Simulation summary

- amorphous In-Ga-Zn oxide (In:Ga:Zn = 1:1:4), Zn atom (with a share of the trapped electrons; neighbours O at 1.92, 1.96 and 1.98 Å; nearest metal Ga at 2.41 Å; 2.19 Å from the defect) at interstitial H (charge -1; as a hydroxyl; nearest metals Zn at 2.2 Å, Zn at 2.4 Å, Zn at 2.4 Å, Ga at 2.6 Å and In at 2.9 Å): DFT (r2SCAN) (remark: such values missed their lab check; a learned potential made the glass; it may ionize in a larger cell; metals trap two of the electrons, and in HSE06 such forms are almost never as stable as charge +1) quadrupole coupling C_Q of ⁶⁷Zn 14.0 MHz, field-gradient asymmetry η 0.52